Q: What does DFT-r2SCAN give for Cd8S6SeTe [R3m] (+1% uniaxial strain along [0001]) (remark: without LO-TO splitting)?
A: The ω_max(Γ) is 289 cm⁻¹.

Q: What does DFT-PBEsol give for Th2N2Se [P-3m1, #164]?
A: The total (electronic + ionic) dielectric constant is 21.4.